{"compound": "YbCN2", "space_group": "Pnma", "method": "DFT-r2SCAN", "electron effective mass along c [m₀]": 0.54, "electron effective mass along b [m₀]": 0.57, "electron m* (∥ a) [m₀]": 1.1}
{"compound": "Ba2SbO2SBr", "space_group": "P21/m", "method": "r2SCAN+rVV10", "electron effective mass along b [m₀]": 0.70, "effective mass of electrons along the ab-plane normal [m₀]": 0.88, "electron m* (∥ a) [m₀]": 7.9}
{"compound": "PuO2(O2)·4H2O", "space_group": "C2/c, no. 15", "method": "r2SCAN+rVV10", "electron effective mass along c [m₀]": 4.4}
{"compound": "RbAuSeS2", "space_group": "C2/c, no. 15", "method": "r2SCAN+rVV10", "electron effective mass along an axis tilted 3 degrees from [101] [m₀]": 0.39, "electron effective mass along b [m₀]": 0.69, "electron effective mass along an axis tilted 10 degrees from [10−1] [m₀]": 1.2}
{"compound": "ordered Ba0.8Sr0.2Te", "space_group": "I4/mmm, no. 139", "method": "r2SCAN+rVV10", "in-plane (ab) electron effective mass [m₀]": 0.33, "electron effective mass along c [m₀]": 0.72}
{"compound": "YAgCl4", "space_group": "P2/m, no. 10", "method": "r2SCAN+rVV10", "electron effective mass along b [m₀]": 0.52, "electron m* (∥ a) [m₀]": 6.6}
{"compound": "BaSrGeS4", "space_group": "P2_1/m, no. 11", "method": "r2SCAN+rVV10", "electron effective mass along b [m₀]": 0.62, "m_e* (4° from [001]) [m₀]": 1.5, "effective electron mass at 4° to the a* axis [m₀]": 3.0}
{"compound": "ordered RbBa0.5Sr0.5Br3", "space_group": "P2_1/c, no. 14", "method": "r2SCAN+rVV10", "electron effective mass along b [m₀]": 0.36, "electron mass 12° off the a-axis [m₀]": 0.38, "electron effective mass at 12° from c* [m₀]": 0.39}
{"compound": "Ba4SnS5", "space_group": "I4, no. 79", "method": "r2SCAN+rVV10", "in-plane (ab) electron effective mass [m₀]": 0.39, "electron effective mass along c [m₀]": 1.0}
{"compound": "ZnTa2(P2O7)3", "space_group": "P2_1/c, no. 14", "method": "DFT-r2SCAN", "electron effective mass along b [m₀]": 4.0, "electron effective mass at 10° from c* [m₀]": 10, "electron mass 10° off the a-axis [m₀]": 45}
{"compound": "NaCuInBr6", "space_group": "C2, no. 5", "method": "r2SCAN+rVV10", "electron m* (∥ a) [m₀]": 3.8, "electron effective mass along b [m₀]": 11}
{"compound": "C8H10Mn3N8O10", "space_group": "P21/c", "method": "r2SCAN+rVV10", "electron effective mass along b [m₀]": 7.8, "electron effective mass along an axis tilted 23 degrees from [101] [m₀]": 12, "electron effective mass along an axis tilted 7 degrees from [10−1] [m₀]": 26}
{"compound": "MnP4O11", "space_group": "P21/c", "method": "r2SCAN+U", "electron effective mass along b [m₀]": 0.50, "electron effective mass at 10° from c* [m₀]": 0.53, "electron mass 10° off the a-axis [m₀]": 0.61}
{"compound": "YBiMoO6", "space_group": "P-31c", "method": "DFT-r2SCAN", "in-plane (ab) electron effective mass [m₀]": 0.92, "electron effective mass along c [m₀]": 0.76}
{"compound": "Cs2Np2VSe6", "space_group": "C2/m, no. 12", "method": "r2SCAN+rVV10", "electron effective mass along b [m₀]": 6.5, "electron m* (∥ a) [m₀]": 7.0}
{"compound": "Sr3SeF3", "space_group": "R-3, no. 148", "method": "DFT-r2SCAN", "in-plane (ab) electron effective mass [m₀]": 1.6, "electron effective mass along c [m₀]": 2.1}
{"compound": "Ba3AlF9", "space_group": "Pnma, no. 62", "method": "DFT-r2SCAN", "electron effective mass along b [m₀]": 0.48, "electron effective mass along c [m₀]": 0.49, "electron m* (∥ a) [m₀]": 0.54}
{"compound": "C15H12N2O", "space_group": "P-1, no. 2", "method": "r2SCAN+rVV10", "electron m* (∥ a) [m₀]": 1.7}
{"compound": "SnVO4", "space_group": "I41md", "method": "r2SCAN+U", "in-plane (ab) electron effective mass [m₀]": 4.0, "electron effective mass along c [m₀]": 7.0}
{"compound": "Ca3Rh2(SeO3)6", "space_group": "R-3c, no. 167", "method": "DFT-r2SCAN", "in-plane (ab) electron effective mass [m₀]": 3.8, "electron effective mass along c [m₀]": 5.2}
{"compound": "Ba5HfN4F2", "space_group": "Amm2, no. 38", "method": "DFT-r2SCAN", "electron effective mass along b [m₀]": 0.45, "electron m* (∥ a) [m₀]": 0.57, "electron effective mass along c [m₀]": 1.2}
{"compound": "Ac2NTeF", "space_group": "I-4m2, no. 119", "method": "r2SCAN+rVV10", "in-plane (ab) electron effective mass [m₀]": 0.35, "electron effective mass along c [m₀]": 1.9}
{"compound": "(HCl)(HI)", "space_group": "Cm, no. 8", "method": "r2SCAN+rVV10", "electron effective mass along an axis tilted 3 degrees from [101] [m₀]": 0.31, "electron effective mass along b [m₀]": 1.8, "electron effective mass along an axis tilted 5 degrees from [10−1] [m₀]": 2.0}
{"compound": "Tl3TiSb3S8", "space_group": "R-3m", "method": "r2SCAN+rVV10", "in-plane (ab) electron effective mass [m₀]": 0.22, "electron effective mass along c [m₀]": 0.19}